{"compound": "Sn2ZnF6", "space_group": "Immm, #71", "method": "DFT-PBEsol", "cell volume per atom [Å³ per atom]": 14.8}